{"compound": "P6_3mc ZnO", "system": "(0001) thin film, -2% epitaxial strain, lowest unconstrained path found for ferroelectric switching of 48 f.u.", "method": "DFT-LDA", "remark": "not checked against measurements", "switching barrier [meV per formula unit]": 79.7}
{"compound": "gaseous Al(O2CH)2⁻", "system": "rearranged, anion of: bis(formato)aluminium", "method": "ωB97M-V//ωB97X-D3(BJ)", "ground-state spin multiplicity": 1}
{"compound": "Ca2MgPt2 intermetallic", "space_group": "Immm", "method": "r2SCAN meta-GGA", "remark": "not checked against measurements", "squared Drude plasma energy (along a) [eV²]": 28.8, "squared Drude plasma energy (along b) [eV²]": 30.1, "squared Drude plasma energy (along c) [eV²]": 17.5}
{"compound": "SiO2 (amorphous)", "system": "reaction Si-O + NH3 → Si-NH2 + H-O of one molecule with one Si-O bond, transition structure for scission of a representative 1.61 Å bond in a 158° Si–O–Si bridge, target Si bound to 4 O, departing O to 2 Si", "method": "r2SCAN+rVV10", "remark": "a learned potential made the glass", "Bader charge of the attacked Si [e]": 3.21, "Bader charge of the leaving O [e]": -1.51, "Bader charge of the molecule's N [e]": -1.52, "Bader charge of the transferred H [e]": 0.57}
{"compound": "amorphous Si40O70 cell representing SiOₓ at x = 1.75", "system": "reaction Si-O + NH3 → Si-NH2 + H-O of one molecule with one Si-O bond, at one 1.63 Å bond picked as typical, with the attacked Si bonded to 3 O and 1 Si, and the leaving O to 2 Si at an angle of 144° to the bond, with the molecule beside it, before it reacts", "method": "r2SCAN+rVV10", "remark": "the glass is a bond-switching model", "Bader charge of the attacked Si [e]": 2.58, "Bader charge of the leaving O [e]": -1.64, "Bader charge of the molecule's N [e]": -1.20, "Bader charge of the transferred H [e]": 0.40}
{"compound": "CoSi2(111) (bare, Si-Co-Si termination)", "system": "C atom (in CHO; bonded to H and O, and to Co of the surface) of reacted HCOOH (split into OH (on Si) and CHO (on Co and Si)), at a coverage of 0.91/nm²", "method": "r2SCAN ΔSCF on r2SCAN+rVV10 geometries", "remark": "not checked against measurements; other products may be lower", "core-level C 1s binding-energy shift (relative to C bonded to H and 2 O in gaseous HCOOH, after adding the adsorbate-free surface's work function) [eV]": -5.57, "initial-state part of the C 1s shift (relative to C bonded to H and 2 O in gaseous HCOOH, after adding the adsorbate-free surface's work function) [eV]": -0.18, "final-state (screening) part of the C 1s shift (relative to C bonded to H and 2 O in gaseous HCOOH, after adding the adsorbate-free surface's work function) [eV]": -5.39}
{"compound": "an O vacancy with added H near the interface of orthorhombic Hf0.5Zr0.5O2(100) on amorphous SiO2", "system": "0.3 Å into the orthorhombic Hf0.5Zr0.5O2 from interface 1", "method": "TASK", "remark": "one site in one model; a metastable level in HSE06; includes a wider rearrangement of the stack; the same calculation in HSE06 missed its lab check", "transition level above valence band of orthorhombic Hf0.5Zr0.5O2 (0/-1) [eV]": 3.13}
{"compound": "bare W(110)", "system": "reaction Ta(NMe2)5 → Ta(NMe2)4* + NMe2* (Ta(NMe2)5 = pentakis(dimethylamido)tantalum) at a full inhibitor layer of butanethiol (bound by BuSH → C4H9* + S* + ½ H2; 2.7 per nm²), less one molecule per cell,, 1.48 nm² cell", "method": "optB88-vdW//r2SCAN+rVV10", "remark": "not checked against measurements; from a constrained structure, not a true saddle; the inhibitors move aside, over an unknown barrier", "transition-state energy (relative to the separated reactants) [eV]": -0.22, "activation barrier (from the adsorbed state) [eV]": 1.23, "shift of the transition-state energy by the inhibitor (inhibited less uninhibited surface, each at its best site) [eV]": 1.73}
{"compound": "gaseous c-Si5H10", "system": "name: cyclopentasilane", "method": "binary-encounter-Bethe (BEB) theory on Hartree-Fock orbitals with an ωB97M-V threshold", "remark": "not checked against measurements", "total electron-impact ionization cross section at 70 eV [Å²]": 20.0, "total electron-impact ionization cross section at 100 eV [Å²]": 18.4, "total electron-impact ionization cross section at 200 eV [Å²]": 13.4, "total electron-impact ionization cross section at 500 eV [Å²]": 7.33, "total electron-impact ionization cross section at 1000 eV [Å²]": 4.31}
{"compound": "amorphous 2:2:1 indium-gallium-zinc oxide", "system": "O atom (bonded to 1 In, 1 Ga and 1 Zn at 1.82 to 2.13 Å), melt-quench model no. 1, without defects", "method": "r2SCAN with semicore states", "remark": "such values missed their lab check; a learned potential made the glass", "quadrupole coupling C_Q of ¹⁷O [MHz]": 5.09}
{"compound": "a-AlOF", "system": "reaction Al(TMEDA)* + 3 F* → Al vacancy + AlF3(TMEDA)(g) (TMEDA = tetramethylethylenediamine) at a top Al atom (originally bonded to 4 F and 2 O), with surface reconstruction, 1.39 nm² surface cell", "method": "r2SCAN+rVV10", "remark": "not checked against measurements; a state may be metastable; one site of one small amorphous model", "desorption energy of the etch product [eV]": 4.93}
{"compound": "Ru(chd) adsorbed on Ru(10-11)", "system": "chd: 1,3-cyclohexadiene", "method": "rev-vdW-DF2", "net Bader charge on the adsorbate [e]": -0.23, "work function change on adsorption (one adsorbate per 0.93 nm²) [eV]": -0.94, "highest harmonic wavenumber of the adsorbate [cm-1]": 3032}
{"compound": "zinc-blende InP", "space_group": "F-43m", "system": "Nb on In's site, neutral, 2 unpaired electrons, 1e20 defects/cm³", "method": "r2SCAN + T-matrix and Boltzmann transport", "remark": "this method missed its lab check; leaves out scattering by the defect's spin or reorientation", "reduction of the lattice thermal conductivity at 300 K [%]": 38, "added thermal resistivity at 300 K [m K/kW]": 9.5}
{"compound": "Si-Si scission by HCl(aq) (Si model cluster: Si(SiH3)F2-SiH3)", "system": "extra explicit H2O: 3, etchant: 1 mol/L, preassociated, mechanism: associative", "method": "DLPNO-CCSD(T)/CBS//B3LYP-D4 plus ωB97M-V/SMD solvation", "remark": "this method missed its lab check; in ωB97M-V/SMD it lies below a neighboring minimum, so is no barrier from that side", "Gibbs energy of the first transition state relative to the separated reactants (Si-Cl forms and H transfer, 25 °C) [kJ/mol]": 24.2}
{"compound": "amorphous InGaZnO4 of low density (5.24 g/cm³)", "system": "O atom (bonded to 1 In, 1 Ga and 1 Zn at 1.84 to 2.05 Å), defect-free, quenched sample 7", "method": "r2SCAN with semicore states", "remark": "such values missed their lab check; a learned potential made the glass", "quadrupole coupling C_Q of ¹⁷O [MHz]": 4.83}
{"compound": "aqueous-phase scission of the gallium–phosphorus bond in Ga(OH)2(H2O)-PH2 (a molecular model for GaP) by the OH⁻ ion", "system": "3 additional explicit water molecules, 1 M etchant, hydrolysis", "method": "PBE0-D3(BJ)/SMD//B3LYP-D4", "remark": "this method missed its lab check; in ωB97M-V/SMD it lies below a neighboring minimum, so is no barrier from that side; includes the metal's uptake of water; the metal may hold too few waters", "Gibbs energy of the second transition state relative to the separated reactants (H transfer, 25 °C) [kJ/mol]": 11.8}
{"compound": "ferroelectric Pca21-phase HfO2 with uncompensated V_O (3.12% of O sites)", "system": "epitaxial (001) film, in-plane biaxial strain of 0%, Hf32O62 supercell", "method": "r2SCAN+rVV10", "remark": "not checked against measurements", "lattice constant a [Å]": 5.230, "lattice constant b [Å]": 5.015, "lattice constant c [Å]": 5.025}
{"compound": "Si–N bond-breaking reaction between H2SO4 and Si(NHSiH3)2F-NHSiH3 (silicon nitride in the cluster approximation) under aqueous conditions", "system": "3 further explicit waters, etchant at 1 mol/L, its parts already together, a second alternative to the lowest path found, associative path", "method": "LC-ωPBE-D3(BJ)/SMD//B3LYP-D4", "remark": "this method missed its lab check; rough, as a constrained structure stands in for a saddle; ωB97M-V's Si-N barriers are far below those from measured etch rates", "Gibbs energy barrier at 25 °C (largest rise from the reactants or any minimum reached first) [kJ/mol]": 38.4}
{"compound": "O vacancy in the near-interface region of crystalline monoclinic ZrO2(001) on amorphous SiO2", "system": "2-coordinated site (all Si) in amorphous SiO2, 4.9 Å away from interface 1", "method": "TASK", "remark": "one site in one model; shallow levels aren't counted", "stable charge with the Fermi level at the VBM of monoclinic ZrO2 [e]": 2, "stable charge with the Fermi level at the CBM of monoclinic ZrO2 [e]": 0.00}
{"compound": "N dangling bond (backed by two Si and one Ga) near the interface of Si3N4 on the polar faces of Al0.25Ga0.75N", "system": "1.4 Å into the amorphous Si3N4 from interface 1, the metal face, (0001), of Al0.25Ga0.75N against Si3N4, total charge +1, reaction: N-H + H on an anion → bare N + H2", "method": "HISS", "remark": "one path at one site in one model; a lower spin state wasn't relaxed; not checked against measurements", "forward barrier [eV]": 5.53, "reverse barrier [eV]": 0.16, "reaction energy (final less initial state) [eV]": 5.37}
{"compound": "gas-phase reaction Pt(CH3)3Cp → Pt(CH3)2 + cyclo[CH(CH3)CHCHCHCH]", "method": "transition-state theory on ωB97M(2)//PBE0-D3(BJ) with Lindemann falloff", "remark": "the same calculation in ωB97M-V missed its lab check on main-group rates", "log10 of the rate constant in s⁻¹ (300 °C, in 100 Pa of N2)": -5.5}
{"compound": "reaction TaBr* + H* → Ta* + HBr* on Si-terminated TaSi2(10-12)", "method": "rev-vdW-DF2", "remark": "this method puts whole depositions too far uphill", "reaction energy (each species adsorbed separately) [eV]": 2.74}
{"compound": "first transition state in the aqueous cleavage of the Si-Cl bond of SiCl3-Cl by water (helped by HF)", "system": "3 further explicit waters, etchant at 1 mol/L, associative path; at this point: Si-F forms and H transfer", "method": "ωB97M-V/SMD//B3LYP-D4", "Si-Cl Wiberg bond order (bond to the leaving group)": 0.88, "intrinsic atomic orbital charge on the central Si [e]": 1.19, "intrinsic atomic orbital charge on the leaving Cl [e]": -0.30, "Si-F Wiberg bond order (forming bond)": 0.13}
{"compound": "CCHCHCHCC* → CCCHCHCC* + H* on Mo(111)", "method": "optB88-vdW//rev-vdW-DF2", "remark": "not checked against measurements", "reaction energy (each species adsorbed separately) [eV]": -0.40}